Simulation summary

| compound | space group | case | theory | remark | result |
|---|---|---|---|---|---|
| Zn2SnO4 (P4122) with Ta at 3.1×10²¹ cm⁻³ on 25% of Sn sites | - | without spin-orbit coupling, periodic arrangement of neutral dopant atoms, undoped bulk r2SCAN cell dimensions | TASK on r2SCAN geometries | not checked against measurements; dopant states pin the Fermi level, so the carrier count is an estimate | mean energy of the lowest Ta d level in the conduction band (above the valence band edge) 4.67 eV; bottom of the lowest Ta d level in the conduction band (above the valence band edge) 4.31 eV; top of the lowest Ta d level in the conduction band (above the valence band edge) 4.82 eV; filling of the lowest Ta d level in the conduction band 19 %; share on Ta of the lowest Ta d level in the conduction band 61 % |
| adsorbate-free β-phase Ga2O3(010) | - | ordered monolayer of the carboxylic acid C9H18O2 (R-COOH → RCOO* + H*, R = octyl, H* on a surface anion), grafting density 2.91 molecules/nm², 2 per simulation cell | rev-vdW-DF2 | this kind of calculation missed its lab check; such tilts were far too large | mean tilt of the tails from the surface normal 59.5 degrees |
| amorphous oxide with a metal composition of In:Ga:Zn = 1:3:6 | - | Zn atom (bonded to 5 O; 3.38 Å from the defect) at an O vacancy (charge +2; the missing O was bonded to 2 Ga and 1 Zn; nearest metals Ga at 2.0 Å, Zn at 2.5 Å, Zn at 3.1 Å, Ga at 3.2 Å and Zn at 3.4 Å) | r2SCAN | such values missed their lab check; a learned potential made the glass; includes a lasting rearrangement of the glass | quadrupole coupling C_Q of ⁶⁷Zn -17.1 MHz; field-gradient asymmetry η 0.67 |
| grain boundary diffusion of N in bcc W along the Σ3(112)[1-10] symmetric tilt boundary | - | - | PBEsol | the same calculation in r2SCAN missed its lab check | migration barrier of the interstitial N (along [1-10]) 1.90 eV; migration barrier of the interstitial N (along [11-1]) 2.05 eV |
| rutile (titania) | - | zinc-on-titanium substitution (ZnTi), spin-polarized, total moment 1 μB at charge state -1 and 0 μB at charge state -2 | DD-r2SCAN | one charge is never the lowest (negative U); depends on the cell's size; such barriers missed their lab check, and real ones can be far lower | classical capture barrier from the configuration-coordinate curves (electron capture at charge -1) 0.62 eV |
| cubic Sc2O3 | Ia-3 | Mg on Sc's site next to N on O's site, charge +1, C1 symmetry, atom: the defect's N, with 1 O, 1 Mg and 2 Sc as neighbours | r2SCAN | - | on-site force constant (stiffest axis, with all other atoms held) 28.7 eV/Å²; on-site force constant (middle axis, with all other atoms held) 7.56 eV/Å²; on-site force constant (softest axis, with all other atoms held) 5.26 eV/Å² |
| Ga-terminated GaAs(001) capped with Al2O3 | - | O atom (bonded to 2 Ga at 1.82 to 1.97 Å and 1 Al at 1.84 Å; 1.8 Å from the defect's centre; 0.3 Å into the amorphous Al2O3 from the interface) at a Ga dangling bond (backed by two As and one O) (charge +1; 0.9 Å into the GaAs from the interface) in a stack | r2SCAN ΔSCF on HSE06 geometries | atoms' shifts narrowly missed their lab check; one small model of the interface | core-level O 1s binding-energy shift (relative to the same atom without the defect) 0.61 eV |
| Ir(111) with a (2×2) O adlayer at quarter-monolayer coverage in fcc hollows | - | band of the C-C stretch of CH2 bonded to C and Ir (one mode per cell) at the reacting site after the step Ru(EtCp)2 → C14H17Ru* + H* (Ru(EtCp)2 dissociates at a C-H bond of an ethyl's CH3), in-plane cell area of 1.0 nm² | PBEsol | not checked against measurements; the product may have lower forms | infrared intensity (per cell, field normal to the surface) 0.3 km/mol |
| B3 aluminium phosphide | - | tellurium-on-phosphorus substitution (TeP) | HSE06 | a further charge may be stable; this method missed its lab check | highest stable charge 1 e; lowest stable charge 0.00 e |
| Ge+Ti co-substituted ZrO2 with the tetragonal P42/nmc structure (cation-site fractions: 6.25% Ge, 6.25% Ti) | - | unstressed, disorder represented by a single Zr28Ge2Ti2O64 quasirandom cell | PBEsol | the same calculation in r2SCAN+rVV10 missed its lab check; the polar phase is strongly distorted | energy relative to the polar Pca21 phase -13.3 meV per formula unit |
| Si (silicon) | - | substitutional indium neighboring interstitial cobalt (In_Si–Co_i), charge 0, spin 1, about C3v symmetry, nucleus: In with 4 Si at 2.47 to 2.59 Å and 1 Co at 2.57 Å, part of the defect, 2.57 Å from the atom with the most spin | r2SCAN on HSE06 geometries | - | net spin on the atom (in its Voronoi cell) 0.069 electrons |
| wurtzite AlN | P63mc | Ge on Al's site next to Ge on Al's site, charge +1, spin 1/2, about Cs symmetry | PBEsol on HSE06 geometries | this charge is never the stable one | net spin on all the Al atoms 0.14 electrons; net spin on all the Ge atoms 0.28 electrons; net spin on all the N atoms 0.58 electrons |
| decomposition of Ti(CH3)Cl3* to TiCl3* + CH3* on C54-structured TiSi2(111) with Si termination and a precoverage of 3.7 N(CH3)2/nm² | - | in-plane cell area 1.36 nm² | harmonic transition-state theory on r2SCAN+rVV10//rev-vdW-DF2 | the same calculation in rev-vdW-DF2 missed its lab check on clean surfaces' barriers; the barrier may be far too high, as the path may not begin at the reactant's lowest pose; any barrier to entering the layer is left out; may be too fast, as any rise to the separated fragments isn't counted | log10 of the reaction probability per collision from the gas (300 °C, if the layer doesn't block it) -4.7 |
| gaseous mmp | - | name: 1-methoxy-2-methyl-2-propoxyl radical | G0W0@ωB97X-D3(BJ)//ωB97X-D3(BJ) | not checked against measurements | binding energy of occupied level 19 (counted from the highest, with levels of like energy grouped) 16.6 eV; binding energy of occupied level 20 (counted from the highest, with levels of like energy grouped) 16.8 eV; binding energy of occupied level 21 (counted from the highest, with levels of like energy grouped) 18.5 eV; binding energy of occupied level 22 (counted from the highest, with levels of like energy grouped) 21.4 eV; binding energy of occupied level 23 (counted from the highest, with levels of like energy grouped) 22.8 eV; binding energy of occupied level 24 (counted from the highest, with levels of like energy grouped) 23.4 eV |
| single F atom inserted into amorphous Ta75Si25 | - | single cell, lowest-energy site, Ta neighbors at 2.18, 2.18, 2.23 and 2.25 Å | r2SCAN | a learned potential made the glass | Bader charge of F -0.85 e; rough partial volume of F 7.5 Å³; largest displacement of a host atom (one of Ta) 0.53 Å |
| beta-silicon nitride | P63/m, No. 176 | oxygen-on-nitrogen substitution neighboring a nitrogen vacancy (ON–VN), at N sites with 3 Si neighbors (average 1.73 Å) and 3 Si neighbors (average 1.74 Å), spin moment 0 μB in the +2 charge state and 1 μB in the +1 charge state, with the +2 charge state in a metastable structure | DD-r2SCAN | one charge is never the lowest (negative U); the pair isn't bound at some charges; such barriers missed their lab check, and real ones can be far lower | Marcus capture barrier (electron capture at charge +2) 1.31 eV; classical capture barrier from the configuration-coordinate curves (hole capture at charge +1) 0.26 eV; Marcus capture barrier (hole capture at charge +1) 0.06 eV |
| CHNH2 adsorbed on Si-terminated Mo5Si3(110) | - | - | optB88-vdW//rev-vdW-DF2 | the same calculation in rev-vdW-DF2 missed its lab check | formation energy (against CH4(g), NH3(g) and H2(g)) 0.78 eV |
| extra H atom placed interstitially in amorphous In-Ga-Sn-Zn oxide with In:Ga:Sn:Zn = 2:1:1:2 | - | mean over sites, Fermi level at the conduction band minimum, against ½H2 | HSE06 | a learned potential made the glass; not checked against measurements; some of its traps are shallow in r2SCAN, and may ionise in a larger cell | formation energy (charge -1) 0.81 eV |
| CoCp(CO)2 adsorbed on aminated monoclinic HfO2(001), with 3.8 bridging NH2 and 3.8 bridging OH per nm² | - | associative (non-dissociative) adsorption at 0.95 nm⁻² | RPBE-D3//r2SCAN+rVV10 | not checked against measurements; the surface is metastable, as it has a lower form; at best metastable, as a reacted form is lower in r2SCAN+rVV10 | adsorption energy (negative if bound) -0.63 eV |
| O2* splitting into 2 O* on Ru(10-15) precovered with 1.2 dmpd per nm² | - | 1.69 nm² cell, dmpd: 2,4-dimethylpentadienyl | rev-vdW-DF2 | this method missed its lab check on clean surfaces' barriers; the clean surface's value is doubtful; the clean surface's cell may differ in width | energy of the transition state less that on the clean surface, both relative to the gas -0.05 eV |
| amorphous oxide with a metal composition of In:Ga:Zn = 1:1:2 | - | Zn atom (bonded to 5 O at 1.97 to 2.45 Å), quenched, defect-free, sample ID 7 | r2SCAN | such values missed their lab check; a learned potential made the glass | quadrupole coupling C_Q of ⁶⁷Zn 17.0 MHz; field-gradient asymmetry η 0.80 |
| A-type lanthanum(III) oxide | - | zirconium-on-lanthanum substitution (ZrLa), charge 0, spin 1/2, about Cs symmetry, nucleus: La with 7 O at 2.37 to 2.95 Å, 3.57 Å from the atom with the most spin, mean of 2 alike | HSE06 | hardly checked against measurements for such a metal; this charge is never the stable one; the isotropic part lacks core polarization | isotropic ¹³⁹La hyperfine coupling a -9.47 MHz; axial ¹³⁹La hyperfine coupling b (A∥ = a + 2b) 4.63 MHz |
| GaN (gallium(III) nitride) | - | aluminum-on-gallium substitution neighboring a nitrogen vacancy (AlGa–VN), spin-polarized, total moment 1 μB at charge state +2 and 0 μB at charge state +1 | DD-r2SCAN | one charge is never the lowest (negative U); the pair isn't bound at some charges; such barriers missed their lab check, and real ones can be far lower | Marcus capture barrier (electron capture at charge +2) 1.11 eV; classical capture barrier from the configuration-coordinate curves (hole capture at charge +1) 0.01 eV; Marcus capture barrier (hole capture at charge +1) 0.01 eV |
| GaP (gallium(III) phosphide) | F-43m, No. 216 | Zn_Ga substitutional defect at a 30° Shockley partial with Ga core, Burgers vector 1/6⟨112⟩, line along ⟨110⟩, glide plane (111), core structure: glide set, with its core atoms paired along the line, one defect per 15.4 Å of line | HSE06 on r2SCAN geometries | not checked against measurements; includes the potential of a charged line, which depends on the cell | transition level above the bulk valence band (+1/-1, at the core) 1.21 eV |
| Ru at the coincidence interface of Rh(111) with TiN(001) | - | one solute atom per 1.00 nm², matched at 16:11 surface cells, rotated by 4.3°, TiN strained by 2.4% and -0.8% | r2SCAN | not checked against measurements; an idealized interface, with no sites tried inside the TiN; the host has moments that may be an artifact | free-surface segregation energy from a substitutional site in bulk Rh (negative if bound) (solute on the Rh fracture surface) -0.09 eV |
| amorphous InGaZnO4 surface model (OH coverage = 6.9 nm⁻²) | - | band of the antisymmetric deformation of CH3 bonded to C (mixed with the scissor of CH2 bonded to C and N; 4 modes per cell) at the reacting site before the step O-SiH2(NEt2)* + H2O → O-SiH2(OH)* + HNEt2 (earlier: SiH2(NEt2)2 binds at O-H and loses NEt2 as HNEt2), in-plane cell area of 1.2 nm² | PBEsol | such values missed their lab check in r2SCAN+rVV10; one small patch, and a learned potential made the glass | harmonic wavenumber (intensity-weighted mean) 1411 cm-1 |
| homogeneous gas-phase protolytic reaction between TaH(CH3)2Cl2 and H2 producing TaH2(CH3)Cl2 and CH4 | - | - | ωB97X-D3(BJ) | - | reaction entropy at 298 K and 1 bar 18.1 J/(mol K); zero-point contribution to the reaction enthalpy 17.4 kJ/mol |
| α-Al2O3 | R-3c | Pd on Al's site, charge 0, spin 1/2, about C1 symmetry, nucleus: O with 3 Al at 1.80 to 1.92 Å and 1 Pd at 2.10 Å, 2.1 Å from the atom with the most spin | r2SCAN on HSE06 geometries | - | quadrupole coupling eQVzz/h of ¹⁷O 2.42 MHz; net spin on the atom (in its Voronoi cell) 0.141 electrons |
| adsorbate-free InAs(110) | - | etch step *InCl2 + Cl2(g) → *InCl2-Cl + Cl (on 1 As) (Cl2 splitting its Cl-Cl bond; once the site has reacted with 2 Cl2), surface area of 1.57 nm² per cell | RPBE//r2SCAN+rVV10 | not checked against measurements; other bonds change too; the product isn't quite the equation's | reaction energy (from the separated reactants to the product) -1.13 eV |
| amorphous indium zinc oxide with an atomic In:Zn ratio of 2:1 | - | Zn atom (bonded to 4 O; to 5 O without the defect; 2.44 Å from the defect) at an O vacancy (charge 0; the missing O was bonded to 1 In and 2 Zn; nearest metals Zn at 1.7 Å, In at 1.8 Å, Zn at 2.4 Å, In at 3.5 Å and In at 3.5 Å) | r2SCAN | such values missed their lab check; a learned potential made the glass; includes a lasting rearrangement of the glass; the sign means little, as η is near 1 | quadrupole coupling C_Q of ⁶⁷Zn 24.2 MHz; field-gradient asymmetry η 0.95 |
| the reaction MoO2Br2* → MoOBr2* + O* on Mo(321) precovered with 7.2 CO per nm² | - | 1.11 nm² cell | r2SCAN+rVV10//rev-vdW-DF2 | the same calculation in rev-vdW-DF2 missed its lab check on clean surfaces' barriers; the layer rearranges into a higher form than its reference, and a lower one may exist | energy of the transition state relative to the gas-phase reactant -4.39 eV; energy of the transition state less that on the clean surface, both relative to the gas 2.57 eV |
| NH3-assisted hydrolysis of the Si–N bond in the silicon nitride cluster model Si(NHSiH3)2(NH2)-NHSiH3 in aqueous solution | - | 3 added explicit waters, c(etchant) = 1 mol/L, along the associative path | LC-ωPBE-D3(BJ)/SMD//B3LYP-D4 | this method missed its lab check; ωB97M-V's Si-N barriers are far below those from measured etch rates | Gibbs energy barrier at 25 °C (largest rise from the reactants or any minimum reached first) 63.6 kJ/mol; log10 of the Eyring rate per bond in s⁻¹ (25 °C, 1 mol/L of etchant) 1.6 |